1. hexagonal U3O8: PBEsol+U+SOC magnetic moment 0.1 μB/atom